First-principles data

[PBEsol] Co2AlSi2 in P-3m1, No. 164, (0001) in-plane biaxial strain of -1%: density of states within about 0.2 eV of the Fermi level = 0.281 states/eV per atom, energy relative to the unstrained cell = 2.930 meV/atom, mean in-plane stress, positive in tension = -3.901 GPa
[SOGGA11] Pb2CdSnSe2S2 in Pm, No. 6, (100) in-plane biaxial strain of -1.6%: energy relative to the unstrained cell = 3.341 meV/atom, mean in-plane stress, positive in tension = -1.186 GPa
[r²SCAN+D3(BJ)] SO3 in P2_1/c, No. 14, -2% uniaxial deformation along [001]: mean electron effective mass = 0.79 m_e
[LDA] C4H5N3S in P-1, No. 2 (remark: doubtful: it includes the strain energy of another functional's geometry): formation energy = -0.10 eV/atom
[PBEsol] Ti2NbCo6Ni3 in R3m, No. 160, (11-20) in-plane biaxial strain of -0.5%: density of states within about 0.4 eV of the Fermi level = 1.112 states/eV per atom, energy relative to the unstrained cell = 0.759 meV/atom, mean in-plane stress, positive in tension = -2.234 GPa
[GFN1-xTB (tight binding)] TiSe3 in Cmcm, No. 63, (010) in-plane biaxial strain of +2.4%: volume = 19.2 Å³/atom
[r²SCAN] Zn2SnAs3 in Cm, No. 8, chemically ordered, Cm: density of states within about 0.4 eV of the Fermi level = 0.359 states/eV per atom, energy relative to the Cc order = 8.714 meV/atom
[r²SCAN] Cd2WNbN4 in P-6m2, No. 187, pressurized to 2.5 GPa: volume = 11.6 Å³/atom
[MACE-MPA-0 (machine-learned potential)] Mg2GeSiO6 in Cc, No. 9, under uniaxial strain of +2.4% in the [001] direction, other dimensions fixed: energy relative to the unstrained cell = 4.198 meV/atom, uniaxial stress, positive in tension = 4.982 GPa
[PBEsol] PtAg4In in P-6m2, No. 187: density = 11.90 g/cm³, mean distance to the nearest neighbour = 2.694 Å, lattice constant a = 4.640 Å, lattice constant c = 5.551 Å, mean distance from the Ag site to its first shell of neighbours = 2.938 Å
[PBEsol] Al6N5P in R3, No. 146: bulk modulus = 168 GPa
[HSE06] KFeO3 in Pm-3m (remark: doubtful): elastic constant C12 = 63.20 GPa